Simulation summary

- BiRuSc2O6 in R3, on the lattice of BiRuFe2O6: LAK N(E) within ~0.2 eV of E_F 0.388 states/eV per atom, spin polarisation near the Fermi level -99.98 %, maximum spin magnetic moment on a single atom 0.789 Bohr magnetons
- Fe3Ag3Se4 in Cm: DFT-PBE N(E) within ~0.2 eV of E_F 0.946 states/eV per atom, spin polarisation near the Fermi level -45.11 %, maximum spin magnetic moment on a single atom 2.929 Bohr magnetons
- Sb2Te2Se, free-standing 2D crystal, biaxial strain ε_∥ = +4%: HSE06@PBE calculated electronic band gap 0.98 eV
- Cd2Bi2Te5 in P-3m1, +1.5% uniaxial strain along [1-100]: rev-vdW-DF2 a-axis lattice constant 4.568 angstrom, c-axis length 17.08 angstrom, mass per unit volume 6.967 g/cm³, mean nearest-neighbour (NN) spacing 2.985 angstrom, shortest Cd nearest-neighbour distance 2.777 angstrom, longest Cd–neighbour distance in the first coordination sphere 2.778 angstrom